Calculated properties

When an In atom (bonded to 5 O at 2.05 to 2.24 Å) in amorphous phase of In-Ga-Zn-O with 1:1:4 cation stoichiometry (defect-free, quenched sample 1) is calculated with r²SCAN with semicore states (remark: such values missed their lab check, which had only other elements; a learned potential made the glass), the ¹¹⁵In NQCC (C_Q) is 370 MHz.